Simulation summary

CrBaP2O7 (space group No. 2), neutral oxygen vacancy (site 6 of 7), pure-element reservoirs, 44-atom supercell by AM05 (remark: doubtful: it includes the strain energy of another functional's geometry) -> ΔEf 4.4 eV
Zn2BeTe3, (100) surface slab, ~8 Å thick ({110} of the parent cubic lattice), outermost Te replaced by S by DFT-LDA -> theoretical direct band gap 1.300 eV
calcium hexafluoroplumbate(IV) (space group No. 225) by WC (remark: doubtful) -> theoretical widest band gap in the vicinity of the Fermi level 4.843 eV
β-V2O5 (space group P21/m), Pb substituting for V (4-fold site), 1 in 8 by TASK -> net μ_spin per cell 1 μ_B, largest single-site spin moment (m_max) 0.681 μ_B
WMoC2 (space group Imm2), (100) surface, 5.8 Å film by HSE06 hybrid DFT -> theoretical bandgap energy 0.0 eV; vs experimental value: bulk WMoC2 (hexagonal, P-6m2): band gap = 0 eV (a metal, no gap)
Pd7Cu5 (space group C2/m), (100) surface, 7.2 Å film by HSE12s (remark: doubtful: it includes the strain energy of another functional's geometry) -> surface formation energy 1.4 J/m^2
CsRbBi2S4 (space group C2), Ge substituting for Bi (site 2 of 2), 25% Ge by vdW-DF-cx -> theoretical widest band gap in the vicinity of the Fermi level 1.732 eV, theoretical E_gap (HOMO-LUMO) 0.000 eV
Janus SnSSe (space group P3m1), sheet, 3 layers by DFT-LDA -> average electron effective mass 0.33 mₑ
Mo2Si (space group No. 140), neutral oxygen in an interstitial position, 24-atom supercell by vdW-DF2 -> DOS near EF (about ±0.4 eV) 0.671 states/eV per atom
ZrHfSe2Te2 (space group No. 156), neutral hafnium vacancy (next to 6 Te), pure-element reservoirs, 48-atom supercell by r²SCAN-L (remark: doubtful: it includes the strain energy of another functional's geometry) -> ΔEf 4.5 eV
Ti2Si (space group No. 140) by mBEEF -> volume 15 Å^3/atom
Al2ZnBa2 (space group No. 71), (010) surface plane, slab thickness = 6.8 Å by HISS+SOC (remark: doubtful: it includes the strain energy of another functional's geometry) -> surface formation energy 0.7 J/m^2
SnOsNbLi (space group No. 216), aluminum substitutional on tin, x_Al = 25% by DFT-LDA -> theoretical E_gap (HOMO-LUMO) 0.000 eV
RuRh4 (space group R-3m) by PET-OMat-S (machine-learned potential) -> volume 14 Å^3/atom
In4AuPd (space group No. 123), (101) surface plane, slab thickness = 11.1 Å by HISS -> theoretical bandgap energy 0.0 eV
Ga3AlBAs5 (space group Cm) by mBEEF -> average electron effective mass 0.31 mₑ